{"compound": "Hf₆PdCu", "space_group": "#139", "method": "r²SCAN", "density of electronic states at ε_F [per eV per atom]": 0.75}
{"compound": "Ba₄PdCu", "space_group": "#10", "method": "r2SCAN+rVV10", "density of electronic states at ε_F [per eV per atom]": 0.76}
{"compound": "BaLaNi₂Sb₂", "space_group": "#164", "method": "r2SCAN+rVV10", "density of electronic states at ε_F [per eV per atom]": 0.38}
{"compound": "Sc₂Mg₂Ni", "space_group": "#139", "method": "r²SCAN", "density of electronic states at ε_F [per eV per atom]": 0.46}
{"compound": "YZr3Ir2", "space_group": "Pmc21", "method": "r²SCAN", "density of electronic states at ε_F [per eV per atom]": 0.85}
{"compound": "Ni₂ZnB", "space_group": "#12", "method": "r²SCAN", "density of electronic states at ε_F [per eV per atom]": 0.34}
{"compound": "YbNiH₃", "space_group": "#221", "method": "r²SCAN", "density of electronic states at ε_F [per eV per atom]": 0.43}
{"compound": "Zr₂RuGe₂", "space_group": "#12", "method": "r²SCAN", "density of electronic states at ε_F [per eV per atom]": 0.36}
{"compound": "LaRu₂Ga₃", "space_group": "#63", "method": "r²SCAN", "density of electronic states at ε_F [per eV per atom]": 0.54}
{"compound": "YHf2NiCu2Al3", "space_group": "Amm2", "method": "r²SCAN", "density of electronic states at ε_F [per eV per atom]": 0.58}
{"compound": "Rh₂Cm₂O₇", "space_group": "#227", "method": "r²SCAN", "density of electronic states at ε_F [per eV per atom]": 0.28}
{"compound": "BaPt₂Al", "space_group": "#59", "method": "r²SCAN", "density of electronic states at ε_F [per eV per atom]": 0.36}
{"compound": "TiIrCu", "space_group": "#63", "method": "r²SCAN", "density of electronic states at ε_F [per eV per atom]": 0.74}
{"compound": "ScMg₂", "space_group": "#141", "method": "r²SCAN", "density of electronic states at ε_F [per eV per atom]": 0.77}
{"compound": "C14 Laves phase Na2Ba", "space_group": "P63/mmc", "method": "r²SCAN", "density of electronic states at ε_F [per eV per atom]": 0.70}
{"compound": "Fe₃Rh", "space_group": "#71", "method": "r²SCAN", "density of electronic states at ε_F [per eV per atom]": 0.38}
{"compound": "Zr₂Ir₉Zn", "space_group": "#123", "method": "r²SCAN", "density of electronic states at ε_F [per eV per atom]": 0.83}
{"compound": "Mn₃Sn", "space_group": "#225", "method": "r²SCAN", "density of electronic states at ε_F [per eV per atom]": 0.75}
{"compound": "Sr₂Ni₄Ga₃Ge", "space_group": "#115", "method": "r²SCAN", "density of electronic states at ε_F [per eV per atom]": 0.58}
{"compound": "GdPt", "space_group": "#62", "method": "r²SCAN", "density of electronic states at ε_F [per eV per atom]": 0.53}
{"compound": "HfSb2", "space_group": "P4/nmm", "method": "r²SCAN", "density of electronic states at ε_F [per eV per atom]": 0.37}
{"compound": "Mg₅Pd₆Bi", "space_group": "#65", "method": "r²SCAN", "density of electronic states at ε_F [per eV per atom]": 0.35}
{"compound": "Hf₂CoIr₂CuGa₂", "space_group": "#115", "method": "r²SCAN", "density of electronic states at ε_F [per eV per atom]": 0.40}
{"compound": "TaV₅Mo₂", "space_group": "#139", "method": "r²SCAN", "density of electronic states at ε_F [per eV per atom]": 1.02}